DFT results

Within PBEsol, Zr3Zn3N (zirconium zinc nitride) (space group Fd-3m) is found to have a net spin moment of 0.0 μB per atom.
Ti16Fe15As (titanium iron arsenide) (space group Fm-3m) was studied in r2SCAN, where its net spin moment equals 0.3 μB per atom.
CuPd5Se8 (copper palladium selenide) (space group F-43m) was studied in r2SCAN, where its net spin moment equals 0.0 μB per atom.
antiperovskite La3InC was studied in r2SCAN+rVV10, where its net spin moment equals 0.0 μB per atom.